{"compound": "wurtzite GaN with Sc on 66.7% of the cation sites", "system": "stress-free, one quasi-random Sc32Ga16N48 cell, uniform polarization reversal through the layered hexagonal structure", "method": "r2SCAN+rVV10", "remark": "not checked against measurements", "activation barrier for ferroelectric switching [meV per formula unit]": 9.3, "ΔE(reversed − initial), same dopant site occupancy [meV per formula unit]": 0.7}
{"compound": "scandium-doped wurtzite AlN (41.7% of cation sites)", "system": "(0001) epitaxial film, -1% biaxial strain, alloy modeled by one Al28Sc20N48 SQS", "method": "r2SCAN+rVV10", "remark": "not checked against measurements", "open-circuit LA velocity along c, v_L^D [km s⁻¹]": 8.49}
{"compound": "gaseous SiH3(hfac)", "system": "name: (hexafluoroacetylacetonato)silane", "method": "ωB97M-V without VV10//ωB97X-D3(BJ)", "dipole moment μ [D]": 0.84}
{"compound": "chlorine incorporated in place of oxygen in an amorphous oxide of In, Ga and Zn in the atomic ratio 4:2:3", "system": "O site, defect-free cell: d(O–Ga) = 1.82 Å, d(O–Zn) = 1.97, 2.02 Å, d(O–In) = 2.26 Å", "method": "HSE06 (relaxed in HSE06)", "remark": "a learned potential made the glass; not checked against measurements; one site in one model; includes a lasting rearrangement of the glass", "transition level ε(1−/1+) measured down from the CBM [eV]": -0.73}
{"compound": "gas-phase reaction AsHCl2 → AsCl2 + H", "method": "a collision-limit estimate on ωB97M-V//PBE0-D3(BJ)", "remark": "not checked against measurements", "log10 of the upper limit to the high-pressure-limit rate constant (s⁻¹) at 200 °C": -13.5, "log10 of the upper limit to the high-pressure-limit rate constant (s⁻¹) at 300 °C": -8.2, "log10 of the upper limit to the high-pressure-limit rate constant (s⁻¹) at 400 °C": -4.6}
{"compound": "the reaction AlH(CH3)* → Al(CH3)* + H* on Al/Rh-terminated RhAl(110)", "method": "RPBE//rev-vdW-DF2", "remark": "this method puts whole depositions too far uphill; a bond is so stretched that an adsorbate may be little more than its pieces", "reaction energy for separately adsorbed reactants and products [eV]": -0.06}
{"compound": "monoclinic (P21/c) HfO2 with Ge on 18.8% of the cation sites", "system": "stress-free, one quasi-random Hf26Ge6O64 cell", "method": "r²SCAN", "remark": "not checked against measurements; the monoclinic phase is strongly distorted", "ε_∞ (mean)": 4.47}
{"compound": "β-Si3N4", "system": "magnesium-for-silicon substitution, charge -1, spin 1/2, about Cs symmetry, nucleus: N with 2 Si at 1.74 Å and 1 Mg at 2.01 Å, with the most spin", "method": "HSE06", "isotropic ¹⁴N hfcc [MHz]": 23.6, "nitrogen-14 anisotropic hyperfine parameter (A∥ − a)/2 [MHz]": 35.9, "e²Qq/h (¹⁴N) [MHz]": 4.95, "asymmetry of the EFG tensor": 0.72, "Voronoi spin population of the atom [electrons]": 0.741, "net s-electron spin within the atom's projector augmented-wave sphere [electrons]": 0.018}
{"compound": "the reaction CHCHCHC* + O* → CCHCHC* + OH* on Ru(10-11)", "method": "harmonic transition-state theory on r2SCAN+rVV10//rev-vdW-DF2", "remark": "the same calculation in rev-vdW-DF2 missed its lab check on barriers", "200 °C forward rate constant per site at unit coverages, log10(k/s⁻¹)": -1.4, "300 °C forward rate constant per site at unit coverages, log10(k/s⁻¹)": 1.2, "400 °C forward rate constant per site at unit coverages, log10(k/s⁻¹)": 3.0, "300 °C reverse rate constant per site at unit coverages, log10(k/s⁻¹)": 1.7}
{"compound": "LaCoAl4", "space_group": "Pmma", "system": "crystal structure from r²SCAN, cell edges b, c, a in order of increasing length", "method": "r2SCAN + spin-orbit coupling + Boltzmann transport with a constant mean free path", "remark": "the same calculation in r2SCAN missed its lab check", "Hall carrier concentration n_H at 295 K (from the magnitude of the mean R_H) [×10²² cm⁻³]": 2.13, "Hall mobility per nanometre of carrier mean free path (T = 295 K) [cm2/V·s]": 0.467}
{"compound": "hexafluorobutadiene adsorbed on bare monoclinic HfO2(-111)", "system": "adsorbed without dissociation, 0.76/nm²", "method": "HSE06-D3//r2SCAN+rVV10", "remark": "not checked against measurements; at best metastable, as a reacted form is lower in r2SCAN+rVV10", "adsorption energy E_ads (negative = exothermic) [eV]": -1.85}
{"compound": "gas-phase dissociative ionization e⁻ + Si(iPr)F3 → SiF3 + iPr⁺ + 2 e⁻", "method": "CCSD(T)//ωB97X-D3(BJ)", "remark": "not checked against measurements", "reaction threshold energy from thermochemistry at 0 K [eV]": 11.46}
{"compound": "methylated a-SiO2 representing SiOCH, with surface densities of 2.8 nm⁻² for Si-CH3 and 1.4 nm⁻² for OH", "system": "reaction O-H* + CoCp(CO)2 → O-Co(CO)2* + CpH (CoCp(CO)2 = dicarbonyl(cyclopentadienyl)cobalt) at a full inhibitor layer of bis(dimethylamino)dimethylsilane (bound by SiMe2(NMe2)2 + H* → SiC4H12N* + C2H7N; 0.7 per nm²), cell footprint 1.45 nm², gas pressure set to 10 Pa", "method": "transition-state theory on r2SCAN+rVV10", "remark": "not checked against measurements; one patch of a glass that a learned potential made; the slab may have a lower form; with estimated vibrations", "log10(net TOF / s⁻¹) at 150 °C, without competing reactions": -21.6, "log10(net TOF / s⁻¹) at 250 °C, without competing reactions": -16.8, "log10(net TOF / s⁻¹) at 350 °C, without competing reactions": -13.8}
{"compound": "process Hf(NH2)Br(a) → Hf(HBr)(NH)(a) at the Hf/N-terminated HfN(100) surface", "method": "rev-vdW-DF2", "remark": "this method missed its lab check; the program warned about an electronic state; probably too high; only an estimate, as no saddle converged", "barrier height from the adsorbed reactant to the transition state [eV]": 3.05}
{"compound": "Cl at the coincidence boundary between Ir (111) and TiN (001)", "system": "1 solute per 1.02 nm², 16:11 surface unit cell match, twist angle 4.3°, TiN strain 3.6% and 0.3%", "method": "r²SCAN", "remark": "this method missed its lab check; an idealized interface, with no sites tried inside the TiN", "change in Griffith work of interfacial separation per solute atom (Rice-Wang, negative if embrittling), solute on the TiN fracture surface [eV]": -4.69, "shift in the work of separation per unit interface area due to segregation, for cleavage leaving the solute on TiN [J m-2]": -0.73}
{"compound": "the reaction Al(CH2CHCH2)(N(CH3)2)* → Al(N(CH3)2)* + CH2CHCH2* on Al/Ni-terminated NiAl(110)", "method": "harmonic transition-state theory on r2SCAN+rVV10//rev-vdW-DF2", "remark": "the same calculation in rev-vdW-DF2 missed its lab check on barriers", "log10 k_f(200 °C) in s⁻¹": 4.9, "log10 k_f(300 °C) in s⁻¹": 6.3, "log10 k_f(400 °C) in s⁻¹": 7.3, "300 °C reverse rate constant per site at unit coverages, log10(k/s⁻¹)": 9.5}